1. N1 Ti1 V1 (No. 65): vdW-DF-cx (remark: doubtful: it includes the strain energy of another functional's geometry) alloy formation enthalpy from the P42/mnm parent compounds Ti2N and V2N -3.221 meV per atom